CaTiIr2 in P4/mmm was studied in PBEsol, where its wavenumber of the lowest-lying optical phonon at the Brillouin zone centre (negative if imaginary) equals 86.16 cm-1, its ρ_ph(300 K) in the ab plane equals 5.725 μΩ·cm, its c-axis electron-phonon resistivity at 300 K equals 4.713 μΩ·cm, its λ equals 0.132 and its average distance an electron travels between collisions at 300 K equals 25.54 nm.
Within r2SCAN+D4, tetragonal Al2Se5 in I4/m, No. 87 is found to have an average electronic part of the relative permittivity of 8.183, an orientationally averaged refractive index in the long-wavelength limit of 2.861 and a linear birefringence (e-ray index minus o-ray index) of -0.723.
TaVSn2 in I4mm (at 3 GPa) was studied in MS-B86bl, where its electronic DOS in a window of about ±0.2 eV centered on the Fermi energy equals 0.840 states/eV per atom and its average Fermi velocity equals 3.108 10⁵ m/s.
monoclinic Y2ScPt6Pd3 in C2/m, No. 12 (biaxially strained by +1.5% in the (010) plane, cell otherwise fixed) was studied in LDA, where its electronic DOS in a window of about ±0.4 eV centered on the Fermi energy equals 0.717 states/eV per atom.